sodium monosulfide (Pnma)
functional: mBJ
remark: doubtful
hole mass (harmonic mean over directions): 1.450 m_e